With SevenNet-0 (machine-learned potential), we obtain for Zr3Nb3Ir2 (Pmm2) a Voigt–Reuss–Hill shear modulus of 35.51 GPa, a Hill Young's modulus EH of 99.97 GPa, an isotropic Poisson ratio (VRH) of 0.407, a polycrystalline longitudinal sound velocity of 4.656 km s⁻¹, a transverse elastic wave velocity in the polycrystal of 1.839 km s⁻¹ and a Debye temperature from elastic constants of 234.5 K.

With PBEsol, we obtain for rhombohedral Ba₂Rh₂Zn (R-3m) ((0001) biaxial strain, ε∥ = -2.4%, ε⊥ = 0) (remark: doubtful: the cells may differ in a second way, such as a distortion that only some of them made, so their differences needn't come from the stated change; without LO-TO splitting) a top zone-centre optical mode of 227 cm⁻¹.